DFT results

Calculations on a 2D form of PdNb2S6 (space group No. 12) (1 layer) with rev-vdW-DF2 yield a WF of 5.82 eV. Calculations on gold at the copper position (site 3 of 4) in Co3Cu4 (space group No. 160) (6.25% Au) with PBEsol yield a lattice parameter along the a axis of 2.495 Å, a lattice constant c of 43.48 Å, an average nearest-neighbor distance at the 12-coordinate dopant site of 2.558 Å and an atomic volume change ΔΩ/Ω0 of 2.250 %.